Calculated properties

According to r2SCAN+SOC, Zr-site Ta (TaZr) in Zr4NbGa3 (I4/mcm) (doped with 4.17% tantalum) has a density of states within about 0.4 eV of the Fermi level of 0.894 states/eV per atom.